DFT results

formula	space group	case	theory	result	observed
MoN	P63/mmc	(11-20) surface, 5.6 Å film	LDA	E$_{vac}$ − E$_F$ 4.49 eV	MoN (phase not stated): work function 5.33 eV (capacitor top electrode material)
Hf3ZrSe7Te	Cm	-	PBE+D3(BJ)	formation energy per atom -1.27 eV per atom	-